Computed values

According to GGA-PBEsol, the (111) surface of W in Im-3m (16.4 Å film) has a mean distance to the nearest neighbour of 2.639 Å, a distance between the film's outermost nuclei of 14.93 Å and a shortest distance between two atoms of 2.482 Å. At the MACE-MPA-0 (machine-learned potential) level, the neutral point defect Si_Mn in CaMnSi in P4/nmm, no. 129 (24-atom cell, μi = μi(pure element)) (remark: doubtful: it relaxed to a cell whose proportions differ from the given one's by over 8%) shows a defect formation energy of 0.62 eV.